First-principles data

Compound & Space group & Theory & Shortest P–O bond length [Å] & Shortest Bi–O bond length [Å] \\
\hline
BiP$_{4}$O$_{12}$ & C2/c & r2SCAN & 1.48 & 2.31 \\